Simulation summary

Crystal & Symmetry & Functional & Density ρ [g cm⁻³] & Decomposition energy ΔE_d (compound minus competing phases) [meV per atom] & Cohesive energy per atom [eV/atom] \\
\hline
CsMgFeSe2S & Cmcm & r2SCAN+rVV10 & 4.23 & 78 & 3.80 \\